First-principles data

| Compound | Case | Functional | Remark | ΔE_rxn (species adsorbed separately) [eV] |
|---|---|---|---|---|
| reaction HI* → H* + I* on Ru(0001) precovered with 1.3 hfac per nm² | 1.59 nm² cell, hfac: hexafluoroacetylacetonate | rev-vdW-DF2 | not checked against measurements | -2.19 |
| surface step BH3* + Cl* → BH2* + HCl* on an Ir(111) slab carrying 7.8 preadsorbed Cl atoms per nm² | 1.03 nm² cell | r2SCAN+rVV10//rev-vdW-DF2 | not checked against measurements; the layer rearranges into a higher form than its reference, and a lower one may exist; an adsorbed state may be short-lived; the search may have missed a lower arrangement of the layer | 0.17 |